First-principles data

* O vacancy in the vicinity of the a-InGaZnO4/a-SiO2 interface, a-InGaZnO4 side, 1.2 Å from interface 2, site with 3 In nearest neighbors: HSE06 hybrid DFT (remark: one site in one model; the glass itself may hold the carrier; includes a wider rearrangement of the stack; not converged with the cell's size; a lower structure may be missing; this method missed its lab check) E_t − E_v (+2/0), a-InGaZnO4 2.13 eV, thermodynamic transition level (+2/0), energy below the conduction band minimum of amorphous InGaZnO4 0.50 eV, E_t − E_v (+2/0), a-SiO2 3.29 eV, thermodynamic transition level (+2/0), energy below the conduction band minimum of amorphous SiO2 4.18 eV
* O vacancy in the vicinity of the a-InGaZnO4/a-Al2O3 interface, at a depth of 2.0 Å in amorphous Al2O3 from interface 1, with 2 Al and 1 In nearest neighbors: TASK (remark: one site in one model; one charge is only metastable; a lower structure may be missing; the same calculation in HSE06 missed its lab check) E_t − E_v (+2/+1), a-InGaZnO4 2.71 eV